Computed values

compound; space group; theory; lowest zone-centre optic mode frequency (negative when imaginary) [cm^-1]
SrZnO2; P4/mmm; DFT (PBEsol); -246.6